1. Sr- and W-codoped o-Hf$_{0.5}$Zr$_{0.5}$O$_2$ (Pca2₁), Sr at 3.12% and W at 3.12% of the cation sublattice, stress-free, one quasi-random Hf15Zr15SrWO64 cell, uniform polarization reversal with the polar and spacer layers swapping roles: DFT (LDA) (remark: the same calculation in r2SCAN+rVV10 missed its lab check; real films switch at far lower fields) intrinsic coercive field from the maximum slope of the switching path, forward 12.1 MV/cm, ideal coercive field from the steepest point of the switching energy profile, backward 11.1 MV/cm
2. Mg- and W-codoped o-ZrO$_2$ (Pca2₁), Mg at 6.25% and W at 6.25% of the cation sublattice, stress-free, one quasi-random Zr28Mg2W2O64 cell, uniform polarization reversal with the polar and spacer layers swapping roles: DFT (r2SCAN) (remark: the same calculation in r2SCAN+rVV10 missed its lab check; another path to the same state is lower; real films switch at far lower fields) intrinsic coercive field from the maximum slope of the switching path, forward 7.7 MV/cm, ideal coercive field from the steepest point of the switching energy profile, backward 7.1 MV/cm
3. Mg- and Ta-codoped o-HfO$_2$ (Pca2₁), Mg at 6.25% and Ta at 12.5% of the cation sublattice, stress-free, one quasi-random Hf26Ta4Mg2O64 cell, uniform polarization reversal with the polar and spacer layers swapping roles: DFT-PBEsol (remark: the same calculation in r2SCAN+rVV10 missed its lab check; real films switch at far lower fields) intrinsic coercive field from the maximum slope of the switching path, forward 10.7 MV/cm, ideal coercive field from the steepest point of the switching energy profile, backward 14.8 MV/cm
4. Li-doped polar orthorhombic Hf$_{0.5}$Zr$_{0.5}$O$_2$ (Pca2₁) with Li on 6.25% of cation sites and charge-compensating vacancies on 4.69% of O sites, stress-free, one quasi-random Hf15Zr15Li2O61 cell, uniform polarization reversal through the tetragonal structure: r2SCAN+rVV10 (remark: this method missed its lab check; the polar phase is strongly distorted; real films switch at far lower fields) intrinsic coercive field from the maximum slope of the switching path, forward 4.2 MV/cm, ideal coercive field from the steepest point of the switching energy profile, backward 3.3 MV/cm
5. Hf$_{0.5}$Zr$_{0.5}$O$_2$ (polar orthorhombic, Pca2_1) co-doped with Al on 3.12% and Gd on 3.12% of cation sites, with charge-compensating vacancies on 1.56% of the O sublattice, stress-free, one quasi-random Hf15Zr15AlGdO63 cell, uniform polarization reversal through the tetragonal structure: DFT (LDA) (remark: the same calculation in r2SCAN+rVV10 missed its lab check; real films switch at far lower fields) intrinsic coercive field from the maximum slope of the switching path, forward 8.9 MV/cm, ideal coercive field from the steepest point of the switching energy profile, backward 8.7 MV/cm
6. polar orthorhombic (Pca21) HfO2 with Ti on 6.25% of the cation sites, (001) film at +2% biaxial strain, one quasi-random Hf30Ti2O64 cell, uniform polarization reversal with oxygen crossing the cation planes, through Pbcm: DFT (r2SCAN) (remark: the same calculation in r2SCAN+rVV10 missed its lab check; real films switch at far lower fields) intrinsic coercive field from the maximum slope of the switching path, forward 17.4 MV/cm, ideal coercive field from the steepest point of the switching energy profile, backward 17.3 MV/cm
7. wurtzite AlN with zirconium substituted on 6.25% of cation sites and a compensating cation-vacancy concentration of 2.08% of cation sites, (0001) film at 0% biaxial strain, one quasi-random Al44Zr3N48 cell, uniform polarization reversal through the layered hexagonal structure: DFT-PBEsol (remark: the same calculation in r2SCAN+rVV10 missed its lab check; real films switch at far lower fields) intrinsic coercive field from the maximum slope of the switching path, forward 27.7 MV/cm, ideal coercive field from the steepest point of the switching energy profile, backward 27.7 MV/cm
8. Ca- and W-codoped o-HfO$_2$ (Pca2₁), Ca at 6.25% and W at 6.25% of the cation sublattice, stress-free, one quasi-random Hf28Ca2W2O64 cell, uniform polarization reversal with oxygen crossing the cation planes, through Pbcm: DFT (LDA) (remark: the same calculation in r2SCAN+rVV10 missed its lab check; real films switch at far lower fields) intrinsic coercive field from the maximum slope of the switching path, forward 18.6 MV/cm, ideal coercive field from the steepest point of the switching energy profile, backward 19.0 MV/cm
9. Hf$_{0.5}$Zr$_{0.5}$O$_2$ (orthorhombic, Pca21, polar) with 1.56% of the anions replaced by S, stress-free, one quasi-random Hf16Zr16O63S cell, uniform polarization reversal with oxygen crossing the cation planes, through Pbcm: DFT (r2SCAN) (remark: the same calculation in r2SCAN+rVV10 missed its lab check; real films switch at far lower fields) intrinsic coercive field from the maximum slope of the switching path, forward 15.1 MV/cm, ideal coercive field from the steepest point of the switching energy profile, backward 14.9 MV/cm
10. wurtzite AlN co-doped with Zn (16.7% of cation sites) and Hf (16.7% of cation sites), (0001) film at +2% biaxial strain, one quasi-random Al32Zn8Hf8N48 cell, uniform polarization reversal through the layered hexagonal structure: DFT (LDA) (remark: the same calculation in r2SCAN+rVV10 missed its lab check; real films switch at far lower fields) intrinsic coercive field from the maximum slope of the switching path, forward 17.8 MV/cm, ideal coercive field from the steepest point of the switching energy profile, backward 17.4 MV/cm
11. polar orthorhombic (Pca21) ZrO2 with N on 1.56% of the anion sites and F on 1.56% of the anion sites, stress-free, Zr32O62NF cell, uniform polarization reversal with oxygen crossing the cation planes, through Pbcm: r2SCAN+rVV10 (remark: this method missed its lab check; real films switch at far lower fields) intrinsic coercive field from the maximum slope of the switching path, forward 13.9 MV/cm, ideal coercive field from the steepest point of the switching energy profile, backward 13.7 MV/cm
12. wz-GaN with a cation-site Lu concentration of 33.3%, (0001) film at -2% biaxial strain, one quasi-random Ga32Lu16N48 cell, uniform polarization reversal through the layered hexagonal structure: r2SCAN+rVV10 (remark: this method missed its lab check; real films switch at far lower fields) intrinsic coercive field from the maximum slope of the switching path, forward 36.4 MV/cm, ideal coercive field from the steepest point of the switching energy profile, backward 38.3 MV/cm
13. Y- and W-codoped o-HfO$_2$ (Pca2₁), Y at 6.25% and W at 3.12% of the cation sublattice, stress-free, one quasi-random Hf29Y2WO64 cell, uniform polarization reversal with the polar and spacer layers swapping roles: r2SCAN+rVV10 (remark: this method missed its lab check; another path to the same state is lower; real films switch at far lower fields) intrinsic coercive field from the maximum slope of the switching path, forward 13.9 MV/cm, ideal coercive field from the steepest point of the switching energy profile, backward 14.7 MV/cm
14. polar orthorhombic (Pca21) HfO2 with Mg on 3.12% of the cation sites, compensating vacancies on 1.56% of the O sites and uncompensated vacancies on 1.56% of the O sites, stress-free, one quasi-random Hf31MgO62 cell, uniform polarization reversal with oxygen crossing the cation planes, through Pbcm: DFT-PBEsol (remark: the same calculation in r2SCAN+rVV10 missed its lab check; real films switch at far lower fields) intrinsic coercive field from the maximum slope of the switching path, forward 17.4 MV/cm, ideal coercive field from the steepest point of the switching energy profile, backward 17.3 MV/cm
15. Mg-doped polar orthorhombic Hf$_{0.5}$Zr$_{0.5}$O$_2$ (Pca2₁) with Mg on 3.12% of cation sites and charge-compensating vacancies on 1.56% of O sites, (001) film at +3% biaxial strain, one quasi-random Zr16Hf15MgO63 cell, uniform polarization reversal with oxygen crossing the cation planes, through Pbcm: DFT-PBEsol (remark: the same calculation in r2SCAN+rVV10 missed its lab check; real films switch at far lower fields) intrinsic coercive field from the maximum slope of the switching path, forward 15.2 MV/cm, ideal coercive field from the steepest point of the switching energy profile, backward 15.3 MV/cm
16. La- and W-codoped o-ZrO$_2$ (Pca2₁), La at 12.5% and W at 6.25% of the cation sublattice, stress-free, one quasi-random Zr26La4W2O64 cell, uniform polarization reversal through the tetragonal structure: DFT-PBEsol (remark: the same calculation in r2SCAN+rVV10 missed its lab check; probably an upper bound; the tetragonal structure is distorted; real films switch at far lower fields) intrinsic coercive field from the maximum slope of the switching path, forward 7.7 MV/cm, ideal coercive field from the steepest point of the switching energy profile, backward 9.5 MV/cm
17. Y-doped ferroelectric HfO$_2$ (Pca21, 6.25% cation substitution, 1.56% of O sites vacant for charge compensation) with dopants filling adjacent (001) cation planes one after another, stress-free, Hf30Y2O63 cell, uniform polarization reversal with oxygen crossing the cation planes, through Pbcm: r2SCAN+rVV10 (remark: this method missed its lab check; real films switch at far lower fields) intrinsic coercive field from the maximum slope of the switching path, forward 16.7 MV/cm, ideal coercive field from the steepest point of the switching energy profile, backward 16.7 MV/cm
18. Sr-doped polar orthorhombic Hf$_{0.5}$Zr$_{0.5}$O$_2$ (Pca2₁) with Sr on 3.12% of cation sites and charge-compensating vacancies on 1.56% of O sites, (001) film at -1% biaxial strain, one quasi-random Zr16Hf15SrO63 cell, uniform polarization reversal through the tetragonal structure: DFT (LDA) (remark: the same calculation in r2SCAN+rVV10 missed its lab check; real films switch at far lower fields) intrinsic coercive field from the maximum slope of the switching path, forward 9.8 MV/cm, ideal coercive field from the steepest point of the switching energy profile, backward 6.1 MV/cm
19. polar orthorhombic (Pca21) HfO2 with Al on 12.5% of the cation sites and compensating vacancies on 3.12% of the O sites, (111) film at -2% biaxial strain, one quasi-random Hf28Al4O62 cell, uniform polarization reversal with oxygen crossing the cation planes, through Pbcm: DFT (LDA) (remark: the same calculation in r2SCAN+rVV10 missed its lab check; a more distorted form of the stress-free polar phase is lower; real films switch at far lower fields) intrinsic coercive field from the maximum slope of the switching path, forward 16.0 MV/cm, ideal coercive field from the steepest point of the switching energy profile, backward 17.1 MV/cm
20. wurtzite AlN with Sr on 25% of the cation sites and Hf on 25% of the cation sites, stress-free, one quasi-random Al24Sr12Hf12N48 cell, uniform polarization reversal through the layered hexagonal structure: DFT (LDA) (remark: the same calculation in r2SCAN+rVV10 missed its lab check; real films switch at far lower fields) intrinsic coercive field from the maximum slope of the switching path, forward 24.7 MV/cm, ideal coercive field from the steepest point of the switching energy profile, backward 15.5 MV/cm
21. polar orthorhombic (Pca21) HfO2 with Sn on 6.25% of the cation sites, (001) film at -2% biaxial strain, one quasi-random Hf30Sn2O64 cell, uniform polarization reversal with the polar and spacer layers swapping roles: DFT (LDA) (remark: the same calculation in r2SCAN+rVV10 missed its lab check; real films switch at far lower fields) intrinsic coercive field from the maximum slope of the switching path, forward 19.5 MV/cm, ideal coercive field from the steepest point of the switching energy profile, backward 19.5 MV/cm
22. polar orthorhombic (Pca21) HfO2 with Y on 6.25% of the cation sites and H on 3.12% of the anion sites, stress-free, one quasi-random Hf30Y2O62H2 cell, uniform polarization reversal with oxygen crossing the cation planes, through Pbcm: DFT (r2SCAN) (remark: the same calculation in r2SCAN+rVV10 missed its lab check; real films switch at far lower fields) intrinsic coercive field from the maximum slope of the switching path, forward 17.5 MV/cm, ideal coercive field from the steepest point of the switching energy profile, backward 17.6 MV/cm
23. ZrO$_2$ in the polar orthorhombic phase (space group Pca2_1, No. 29) with uncompensated V_O on 3.12% of O sites, (111) film at -2% biaxial strain, Zr32O62 cell, uniform polarization reversal with oxygen crossing the cation planes, through Pbcm: DFT (r2SCAN) (remark: the same calculation in r2SCAN+rVV10 missed its lab check; real films switch at far lower fields) intrinsic coercive field from the maximum slope of the switching path, forward 12.1 MV/cm, ideal coercive field from the steepest point of the switching energy profile, backward 12.4 MV/cm
24. polar orthorhombic (Pca21) ZrO2 with La on 6.25% of the cation sites and compensating vacancies on 1.56% of the O sites, (111) film at 0% biaxial strain, one quasi-random Zr30La2O63 cell, uniform polarization reversal through the tetragonal structure: DFT (r2SCAN) (remark: the same calculation in r2SCAN+rVV10 missed its lab check; real films switch at far lower fields) intrinsic coercive field from the maximum slope of the switching path, forward 6.2 MV/cm, ideal coercive field from the steepest point of the switching energy profile, backward 4.2 MV/cm
25. polar orthorhombic ZrO$_2$ (space group Pca2₁), (011) film at +1% biaxial strain, uniform polarization reversal with the polar and spacer layers swapping roles: DFT-PBEsol (remark: the same calculation in r2SCAN+rVV10 missed its lab check; real films switch at far lower fields) intrinsic coercive field from the maximum slope of the switching path, forward 10.6 MV/cm, ideal coercive field from the steepest point of the switching energy profile, backward 10.5 MV/cm
26. wurtzite GaN co-doped with Zn (4.17% of cation sites) and Sn (4.17% of cation sites), stress-free, one quasi-random Ga44Zn2Sn2N48 cell, uniform polarization reversal through the layered hexagonal structure: DFT (r2SCAN) (remark: the same calculation in r2SCAN+rVV10 missed its lab check; real films switch at far lower fields) intrinsic coercive field from the maximum slope of the switching path, forward 36.7 MV/cm, ideal coercive field from the steepest point of the switching energy profile, backward 36.5 MV/cm
27. polar orthorhombic (Pca21) ZrO2 with In on 6.25% of the cation sites and compensating vacancies on 1.56% of the O sites, (111) film at -2% biaxial strain, one quasi-random Zr30In2O63 cell, uniform polarization reversal through the tetragonal structure: DFT (LDA) (remark: the same calculation in r2SCAN+rVV10 missed its lab check; real films switch at far lower fields) intrinsic coercive field from the maximum slope of the switching path, forward 9.8 MV/cm, ideal coercive field from the steepest point of the switching energy profile, backward 9.1 MV/cm
28. polar orthorhombic (Pca21) Hf0.5Zr0.5O2 with Zn on 3.12% of the cation sites and compensating vacancies on 1.56% of the O sites, (001) film at +2% biaxial strain, one quasi-random Zr16Hf15ZnO63 cell, uniform polarization reversal with the polar and spacer layers swapping roles: r2SCAN+rVV10 (remark: this method missed its lab check; the path passes a structure below both polar states; real films switch at far lower fields) intrinsic coercive field from the maximum slope of the switching path, forward 22.3 MV/cm, ideal coercive field from the steepest point of the switching energy profile, backward 21.7 MV/cm
29. Sr- and Ta-codoped o-HfO$_2$ (Pca2₁), Sr at 6.25% and Ta at 12.5% of the cation sublattice, stress-free, one quasi-random Hf26Ta4Sr2O64 cell, uniform polarization reversal with oxygen crossing the cation planes, through Pbcm: DFT (r2SCAN) (remark: the same calculation in r2SCAN+rVV10 missed its lab check; real films switch at far lower fields) intrinsic coercive field from the maximum slope of the switching path, forward 20.3 MV/cm, ideal coercive field from the steepest point of the switching energy profile, backward 16.3 MV/cm
30. polar orthorhombic (Pca21) Hf0.5Zr0.5O2 with La on 6.25% of the cation sites and Ta on 6.25% of the cation sites, (001) film at 0% biaxial strain, one quasi-random Hf14Zr14La2Ta2O64 cell, uniform polarization reversal with oxygen crossing the cation planes, through Pbcm: DFT (LDA) (remark: the same calculation in r2SCAN+rVV10 missed its lab check; real films switch at far lower fields) intrinsic coercive field from the maximum slope of the switching path, forward 17.0 MV/cm, ideal coercive field from the steepest point of the switching energy profile, backward 16.7 MV/cm